- cubic Ag3NbS4 (P-43m): DFT-PBEsol wavenumber of the lowest-lying optical phonon at the Brillouin zone centre (negative if imaginary) 50.28 1/cm